DFT results

Formula  System  Theory  Remark  NQCC C_Q for ¹⁷O [MHz]
InGaZnO4 (amorphous)  O atom (bonded to 2 In and 2 Zn; 3.12 Å from the defect) at interstitial H (charge +1; as a hydroxyl; nearest metals Zn at 2.2 Å, In at 2.5 Å, In at 2.6 Å, Ga at 2.6 Å and In at 2.7 Å)  LAK on r2SCAN geometries  such values missed their lab check; a learned potential made the glass  1.72